Computed values

We ran r²SCAN+rVV10 on the reaction O-H* + InBr3 → O-InBr2* + HBr (first ligand exchange) on hydroxylated cubic bixbyite In2O3(111) with 3.4 bridging OH groups per nm² (in-plane supercell area 1.78 nm²) and found that its length of the new In-O bond in the product is 2.12 Å.